DFT results

crystal  symmetry  functional  calculated Eg^dir [eV]
ScYN₂  P2/m, #10  r2SCAN+rVV10  0.437